[PBEsol on r²SCAN geometries] Si(111) with an on-top H monolayer (one per top Si) plus an additional 3.5 HF per nm², recoil ejection of F from the surface, kick along the outward normal to the F atom, which has 1 F-Si bond to the surface and lies 0.28 Å below the highest atom, 1.15 nm² cell at 0 K (remark: the same calculation in r2SCAN missed its lab check on differences between elements' cohesive energies): rigid dissociation energy for loss of neutral F (no atoms relaxed) = 7.06 eV
[HSE06 on r²SCAN geometries] bare 4H-SiC(11-20), recoil ejection of C from the surface, kick along the outward normal to the C atom, which has 4 C-Si bonds to the surface and lies 1.56 Å below the highest atom, 1.07 nm² cell at 0 K (remark: not checked against measurements): rigid dissociation energy for loss of neutral C (no atoms relaxed) = 12.10 eV
[r2SCAN] rearranged form of amorphous SiO2 with OH, then modified (added HCl: 0.7 per nm²), recoil ejection of HCl from the surface, kick along the outward normal to the group HCl as a whole, which has no covalent bonds to the surface and whose Cl lies 0.22 Å below the highest atom, 1.45 nm² cell at 0 K (remark: not checked against measurements; a learned potential made the glass): energy to remove a neutral HCl fragment to infinity without any relaxation = 0.49 eV
[r2SCAN] bare amorphous InGaZnO4, recoil ejection of Ga from the surface, kick along the outward normal to the Ga atom, which has 4 Ga-O bonds to the surface and lies 1.28 Å below the highest atom, 1.16 nm² cell at 0 K (remark: not checked against measurements; a learned potential made the glass): rigid dissociation energy for loss of neutral Ga (no atoms relaxed) = 11.96 eV
[r²SCAN+rVV10 on r²SCAN geometries] clean Al(110) + 4.4 O/nm², recoil ejection of O from the surface, kick along the outward normal to the O atom, which has 2 O-Al bonds to the surface and is outermost, 0.90 nm² cell at 0 K (remark: the same calculation in r2SCAN missed its lab check on differences between elements' cohesive energies): rigid dissociation energy for loss of neutral O (no atoms relaxed) = 8.59 eV
[PBEsol on r²SCAN geometries] hydroxylated monoclinic HfO2(-111) surface (terminal OH 2.3 nm⁻², bridging OH 2.3 nm⁻²) after OH-to-Cl substitution of 3.1 nm⁻², recoil ejection of Hf from the surface, kick along the outward normal to the Hf atom, which has 5 Hf-O and 2 Hf-Cl bonds to the surface and lies 1.83 Å below the highest atom, 1.31 nm² cell at 0 K (remark: not checked against measurements): rigid dissociation energy for loss of neutral Hf (no atoms relaxed) = 24.43 eV
[RPBE on r²SCAN geometries] initially bare Ge(100), with buckled dimers (p(2×2)), then modified (added Br: 6.3 per nm²), recoil ejection of Br from the surface, kick along the outward normal to the Br atom, which has 1 Br-Ge bond to the surface and is outermost, 1.28 nm² cell at 0 K (remark: the same calculation in r2SCAN missed its lab check on differences between elements' cohesive energies): rigid dissociation energy for loss of neutral Br (no atoms relaxed) = 2.73 eV
[HSE06 on r²SCAN geometries] Si0.5Ge0.5(100)-(2×1) fully H-terminated on the dimers, with 4.9 Cl per nm² on former H sites, recoil ejection of SiCl from the surface, kick along the outward normal to the group SiCl as a whole, which has 3 Si-Ge bonds to the surface and whose Si lies 2.03 Å below the highest atom, 1.22 nm² cell at 0 K (remark: not checked against measurements): energy to remove a neutral SiCl fragment to infinity without any relaxation = 5.84 eV
[r²SCAN+rVV10 on r²SCAN geometries] β-Si3N4(0001) with 6.0 NH2 and 6.0 NH per nm², then modified (NH2 replaced by Cl: 0.7 per nm²), recoil ejection of SiCl from the surface, kick along the outward normal to the group SiCl as a whole, which has 3 Si-N bonds to the surface and whose Si lies 2.30 Å below the highest atom, 1.50 nm² cell at 0 K (remark: not checked against measurements): energy to remove a neutral SiCl fragment to infinity without any relaxation = 13.10 eV
[RPBE on r²SCAN geometries] AlN(10-10) with a single OH on each outermost Al and a single H on each outermost N, recoil ejection of H from the surface, kick along the outward normal to the H atom, which has 1 H-O bond to the surface and is outermost, 0.93 nm² cell at 0 K (remark: not checked against measurements): rigid dissociation energy for loss of neutral H (no atoms relaxed) = 5.34 eV
[r²SCAN+rVV10 on r²SCAN geometries] TiN(100) with each replaced N exchanged for 3 Cl, 5.6 per nm², starting from the bare surface, recoil ejection of TiCl3 from the surface, kick along the outward normal to the group TiCl3 as a whole, which has 2 Ti-Cl bonds to the surface and whose Ti lies 1.39 Å below the highest atom, 0.71 nm² cell at 0 K (remark: not checked against measurements): energy to remove a neutral TiCl3 fragment to infinity without any relaxation = 3.17 eV
[PBEsol on r²SCAN geometries] initially bare Ru(0001), then modified (added Cl: 1.3 per nm²), recoil ejection of RuCl from the surface, kick along the outward normal to the group fragment of 1 Ru and 1 Cl as a whole with ligands that it shared with its neighbours, which has 9 Ru-Ru and 2 Cl-Ru bonds to the surface and whose Ru lies 1.95 Å below the highest atom, 0.76 nm² cell at 0 K (remark: the same calculation in r2SCAN missed its lab check on differences between elements' cohesive energies): frozen-atom removal energy (to take neutral fragment of 1 Ru and 1 Cl far away with every atom frozen) = 10.28 eV
[PBEsol on r²SCAN geometries] clean Cu(111) + 6.1 F/nm², recoil ejection of CuF from the surface, kick along the outward normal to the group CuF as a whole with ligands that it shared with its neighbours, which has 9 Cu-Cu and 2 F-Cu bonds to the surface and whose Cu lies 1.44 Å below the highest atom, 0.66 nm² cell at 0 K (remark: the same calculation in r2SCAN missed its lab check on differences between elements' cohesive energies): energy to remove a neutral CuF fragment to infinity without any relaxation = 5.06 eV
[HSE06 on r²SCAN geometries] monolayer MoS2 with 2.9 Cl per nm² added, recoil ejection of MoCl3 from the surface, kick along the outward normal to the group MoCl3 as a whole, which has 2 Mo-S bonds to the surface and whose Mo lies 2.06 Å below the highest atom, 1.40 nm² cell at 0 K (remark: not checked against measurements): energy to remove a neutral MoCl3 fragment to infinity without any relaxation = 3.27 eV